First-principles data

In₂Ga₂S₃Te [Pm], substitutional Pb impurity at the In site (6-fold site), substituted fraction x = 1/8 by HSE06 (remark: doubtful: it includes the strain energy of another functional's geometry) => substitutional energy 1.11 eV
TaWCo₄ [P-3m1] by PBEsol+DMFT => long-time d-shell moment in the paramagnet (maximum over sites) 0.297 μ_B, maximum instantaneous local moment of a d shell 1.494 μ_B, effective mass enhancement 1.352
Ge₃Si₈C [Cm], neutral vacant Ge site (next to 1 C), relative to the pure elements, supercell of 36 atoms by r²SCAN => formation energy E_f 1.22 eV
(010)-oriented TiNb₂Mo₃ surface [Amm2], 9.1 Å thick by PBEsol => computed band gap 0.00 eV
LaFeSi₃ [I4mm], neutral vacant Fe site, calculated in a cell of 25 atoms by r²SCAN => average displacement of first-nearest-neighbor atoms away from the defect site 0.175 Å, maximum host-atom displacement Δr_max 0.395 Å
Sr2ZnAl3 [Cm], La substituting for Sr (site 2 of 2), 1 in 8 by r²SCAN+SOC => N(E) within ~0.4 eV of E_F 0.359 states/eV per atom
Sn2Ge8S2TeSe7 [Pm] by PET-OMat-S (machine-learned potential) => E_form -0.25 eV/atom
(001)-oriented B20 NiSi surface [P2₁3], 8.9 Å thick by LDA => workfunction 4.88 eV; vs experimental value: NiSi (Pnma): work function = 4.82 eV